{"compound": "YZrSiAsS2", "space_group": "P4/nmm", "method": "r2SCAN", "formation energy [eV per atom]": -1.53}
{"compound": "cadmium silicon phosphide chalcopyrite", "method": "r²SCAN+rVV10", "density [g/cm3]": 3.99, "ΔE vs. competing phases [meV per atom]": -121, "E_coh [eV per atom]": 3.59, "observed": "density = 4 g/cm³ (chalcopyrite)"}
{"compound": "trigonal CsKGa2O(BO3)2", "space_group": "No. 163", "method": "HSE06", "calculated bandgap energy [eV]": 5.41}
{"compound": "orthorhombic Sc8ThGe2S8", "space_group": "No. 63", "method": "r2SCAN", "calculated bandgap energy [eV]": 0.00}
{"compound": "tetragonal Na2PdSnSe4", "space_group": "No. 140", "method": "HSE06", "calculated bandgap energy [eV]": 1.79}
{"compound": "Na9Ag3BiNb3O16", "space_group": "R3m", "method": "r2SCAN", "mean atomic volume [Å3/atom]": 12.8}
{"compound": "LaAc2V2N6", "space_group": "P4/nmm", "method": "r2SCAN", "mean atomic volume [Å3/atom]": 14.6}
{"compound": "orthorhombic ScHfW3C5", "space_group": "No. 31", "system": "dilute Cu solute", "method": "r2SCAN", "dissolution energy of copper [eV]": 3.28, "solution energy of Cu at the solubility limit [eV]": 3.28, "volume change per Cu solute atom [Å3]": 8.3, "solution enthalpy difference (at saturation minus from the element) [eV]": 0.00}
{"compound": "trigonal InGaS3", "space_group": "No. 159", "method": "r²SCAN+rVV10", "formation energy [eV per atom]": -0.77}
{"compound": "rhombohedral CsNi2SiO3(AsO4)", "space_group": "No. 148", "method": "r²SCAN+U+rVV10", "bulk modulus B [GPa]": 83}
{"compound": "cubic palladium", "space_group": "No. 225", "system": "spin polarization neglected", "method": "r2SCAN", "formation energy [eV per atom]": 0.01}
{"compound": "orthorhombic MgV4O8", "space_group": "No. 44", "method": "HSE06", "formation energy [eV per atom]": -2.66}
{"compound": "tetragonal Mn3Pt", "space_group": "No. 115", "method": "r2SCAN", "formation energy [eV per atom]": -0.47}
{"compound": "(10-14)-oriented rhombohedral Ni2IrPt surface", "space_group": "No. 166", "method": "r2SCAN", "workfunction [eV]": 5.22}
{"compound": "trigonal NaSr2(SO4)(SeO4)(OH)", "space_group": "No. 152", "method": "HSE06", "calculated minimum direct band gap [eV]": 5.47}
{"compound": "cubic LaPt4Au", "space_group": "No. 216", "method": "r2SCAN", "bulk modulus B [GPa]": 176}
{"compound": "rhombohedral Li2TlMgSbSe4", "space_group": "No. 160", "method": "HSE06", "calculated bandgap energy [eV]": 1.02}
{"compound": "triclinic Ta4ReSb11O32", "space_group": "No. 1", "system": "spin polarization neglected", "method": "r2SCAN", "density [g/cm3]": 7.14, "E_coh [eV per atom]": 5.21}
{"compound": "(105)-oriented tetragonal NiCu2Zn2 surface", "space_group": "No. 139", "method": "r2SCAN", "remark": "on (105), next to Ni", "r2SCAN E_act for H2_ads dissociation [eV]": 0.04, "DFT-r2SCAN transition-state energy for bond cleavage in H2 [eV]": -0.30, "energy of dissociatively adsorbed H2 with adjacent fragments, using the r²SCAN functional [eV]": -1.17}
{"compound": "Bi2SeCl", "space_group": "R-3m", "system": "(0001) surface", "method": "r²SCAN+rVV10", "γ_surf [J/m2]": 0.11}
{"compound": "monoclinic NaNi3O6", "space_group": "No. 12", "method": "r²SCAN+U+rVV10, with faces that a learned potential relaxed and DFT didn't", "nanoparticle formation energy ΔEf at a size of 5 nm, using slab models relaxed only with a machine-learned interatomic potential [eV per atom]": -0.924}
{"compound": "trigonal Hf3ZrAsN4Te", "space_group": "No. 164", "method": "r2SCAN", "calculated bandgap energy [eV]": 0.00}
{"compound": "Ti16Ru15Cu", "space_group": "Fm-3m", "system": "(210) surface", "method": "r2SCAN", "γ_surf [J/m2]": 2.92}
{"compound": "(101)-oriented tetragonal cupric oxide surface", "space_group": "No. 131", "method": "r²SCAN+U+rVV10", "valence band maximum below the vacuum level [eV]": 5.48, "observed": "CuO (monoclinic, C2/c): ionisation energy = 5.42 eV"}